compound & method & result \\
\hline
F/Ge$_{1}$Si$_{1}$/CN film stretched by 2% at a hole doping level of 2×10¹³ cm⁻² & Quantum ESPRESSO (PBE, charged gate) & band gap change due to the Stark effect 28 meV; capacitance equivalent thickness 1.76 nm \\
H|Ge2Si2|H at −2.5% strain with 22×10¹² electrons per cm² & VASP (PBE, rigid bands) & band gap change due to the Stark effect 108 meV; gate voltage V$_{g}$ 2.72 V; capacitance equivalent thickness 1.70 nm \\
CH3|Ge2|H at +1.5% strain with 11×10¹² holes per cm² & VASP (PBE, rigid bands) & band gap change due to the Stark effect 9 meV; gate voltage V$_{g}$ -0.0930 V; capacitance equivalent thickness 1.68 nm \\